HSE predicts that Mg substituting for Hf neighboring Si substituting for Hf in monoclinic HfO2 [P21/c, #14] has a metastable charge-state transition level (1−/2−) referenced to the VBM of 1.33 eV and a metastable charge-state transition level (1−/2−) under the CBM of 4.36 eV.